First-principles data

Formula & Symmetry & Case & Functional & Cell volume per atom [Å3/atom] \\
\hline
Mn2FeAs & F-43m, #216 & -1% uniaxial deformation along [111] & SevenNet-0 (machine-learned potential) & 11.6 \\